DFT results

Q: What does MACE-MPA-0 (machine-learned potential) give for rhombohedral Lu2ScAlO6 (R-3, rhombohedral) (64% unlike-species pairs, R-3 ordering)?
A: The ΔE relative to the R-3 ordered structure (73% unlike pairs) is 30.29 meV/atom.